Simulation summary

| Compound | System | Theory | Remark | Result |
|---|---|---|---|---|
| reduced-density amorphous InGaZnO4 (ρ = 5.53 g cm⁻³) | Zn atom (bonded to 4 O at 1.91 to 2.03 Å) (the higher in coupling of 2 such), defect-free, quenched sample 1 | r2SCAN with semicore states | such values missed their lab check; a learned potential made the glass | zinc-67 quadrupolar coupling C_Q -14.3 MHz |
| amorphous phase of In-Ga-Zn-O with 1:1:4 cation stoichiometry | Zn atom (bonded to 4 O; 2.64 Å from the defect) at interstitial H (charge +1; as a hydroxyl; nearest metals Zn at 2.3 Å, Zn at 2.4 Å, Zn at 2.4 Å, In at 2.5 Å and Zn at 2.6 Å) | LAK on r2SCAN geometries | such values missed their lab check; a learned potential made the glass; includes a lasting rearrangement of the glass | zinc-67 quadrupolar coupling C_Q 27.9 MHz |
| amorphous In-Ga-Zn oxide (In:Ga:Zn = 2:1:3) | Zn atom (bonded to 4 O; 3.72 Å from the defect) at interstitial H (charge +1; as a hydroxyl; nearest metals Zn at 2.4 Å, Zn at 2.4 Å, In at 2.7 Å, In at 2.8 Å and In at 2.8 Å) | r2SCAN | such values missed their lab check; a learned potential made the glass | zinc-67 quadrupolar coupling C_Q -20.0 MHz; asymmetry parameter of the nuclear quadrupole interaction 0.69 |
| amorphous In-Ga-Zn oxide (In:Ga:Zn = 2:1:2) | Zn atom (bonded to 4 O; 3.87 Å from the defect) at interstitial H (charge +1; as a hydroxyl; nearest metals In at 2.5 Å, Ga at 2.7 Å, In at 2.7 Å, In at 2.9 Å and Ga at 2.9 Å) | r2SCAN | such values missed their lab check; a learned potential made the glass | zinc-67 quadrupolar coupling C_Q 14.9 MHz; asymmetry parameter of the nuclear quadrupole interaction 0.86 |